First-principles data

Task: estimate the r²SCAN result for the (11-20) trigonal SnPdAg2 surface in P3m1 (film 6.1 angstroms in thickness) (remark: doubtful: it includes the strain energy of another functional's geometry).
Answer: surface energy per unit area 0.72 J/m^2

Task: estimate the PBE result for the (001) rutile GeO2 surface (film 5.8 angstroms in thickness) (remark: doubtful: it includes the strain energy of another functional's geometry).
Answer: surface energy per unit area 1.08 J/m^2